First-principles data

Formula & Space group & Functional & Result \\
\hline
ZnMg$_3$O$_4$ & Pmn2$_1$ & r2SCAN meta-GGA & density 3.56 g cm⁻³; E$_{compound}$ − E$_{competing}$ phases 82 meV atom⁻¹; cohesion energy 4.80 eV atom⁻¹ \\
TaRbN$_2$ & Pna2$_1$ & r2SCAN meta-GGA & density 6.18 g cm⁻³; E$_{compound}$ − E$_{competing}$ phases -234 meV atom⁻¹; cohesion energy 5.68 eV atom⁻¹ \\
KNa11Rh6F36 & P321 & r2SCAN meta-GGA & density 3.62 g cm⁻³; E$_{compound}$ − E$_{competing}$ phases 26 meV atom⁻¹; cohesion energy 3.78 eV atom⁻¹ \\
K2BiPaO6 & F-43m & r2SCAN meta-GGA & density 6.57 g cm⁻³; E$_{compound}$ − E$_{competing}$ phases 17 meV atom⁻¹; cohesion energy 5.05 eV atom⁻¹ \\
Na$_2$KSb & Fm$\bar{3}$m & r2SCAN+rVV10 & density 3.05 g cm⁻³; E$_{compound}$ − E$_{competing}$ phases -18 meV atom⁻¹; cohesion energy 2.08 eV atom⁻¹ \\
Hf$_5$U$_4$P$_{10}$ & C2/m & r2SCAN meta-GGA & density 9.09 g cm⁻³; E$_{compound}$ − E$_{competing}$ phases 34 meV atom⁻¹; cohesion energy 5.94 eV atom⁻¹; density of states at the Fermi level 0.41 per eV per atom \\
CdHg$_8$PbTl$_2$Rb$_4$S$_{16}$ & P1 & r2SCAN+rVV10 & density 5.68 g cm⁻³; E$_{compound}$ − E$_{competing}$ phases 74 meV atom⁻¹; cohesion energy 2.61 eV atom⁻¹ \\
LiB2N2 & Cm & r2SCAN+rVV10 & density 2.12 g cm⁻³; cohesion energy 5.86 eV atom⁻¹; density of states at the Fermi level 0.014 per eV per atom \\
Pt$_{50}$LaBa & R$\bar{3}$ & r2SCAN meta-GGA & density 20.15 g cm⁻³; E$_{compound}$ − E$_{competing}$ phases 141 meV atom⁻¹; cohesion energy 5.60 eV atom⁻¹; density of states at the Fermi level 1.60 per eV per atom \\
Pt$_9$Ca$_3$K$_2$P$_7$ & P$\bar{6}$ & r2SCAN+rVV10 & density 10.04 g cm⁻³; cohesion energy 4.96 eV atom⁻¹; density of states at the Fermi level 0.463 per eV per atom \\
AlGa$_2$Ge$_3$As$_3$O$_{18}$ & P4$_2$nm & r2SCAN+rVV10 & density 5.99 g cm⁻³; E$_{compound}$ − E$_{competing}$ phases 4 meV atom⁻¹; cohesion energy 4.94 eV atom⁻¹ \\
La$_2$SbS$_5$ & Aea2 & r2SCAN meta-GGA & density 4.28 g cm⁻³; E$_{compound}$ − E$_{competing}$ phases 191 meV atom⁻¹; cohesion energy 4.63 eV atom⁻¹ \\
Rb2NiTe2 & C2/m & r2SCAN+rVV10 & density 4.91 g cm⁻³; E$_{compound}$ − E$_{competing}$ phases 36 meV atom⁻¹; cohesion energy 3.09 eV atom⁻¹ \\
MoKO$_3$ & Cmcm & r2SCAN meta-GGA & density 4.49 g cm⁻³; E$_{compound}$ − E$_{competing}$ phases 123 meV atom⁻¹; cohesion energy 5.11 eV atom⁻¹; density of states at the Fermi level 0.19 per eV per atom \\
TaHf$_2$Ba$_4$O$_{10}$ & I4/mmm & r2SCAN meta-GGA & density 8.02 g cm⁻³; E$_{compound}$ − E$_{competing}$ phases 25 meV atom⁻¹; cohesion energy 6.77 eV atom⁻¹; density of states at the Fermi level 0.16 per eV per atom \\
NaLiBiSbSe4 & P2/m & r2SCAN+rVV10 & density 5.67 g cm⁻³; E$_{compound}$ − E$_{competing}$ phases 23 meV atom⁻¹; cohesion energy 3.13 eV atom⁻¹ \\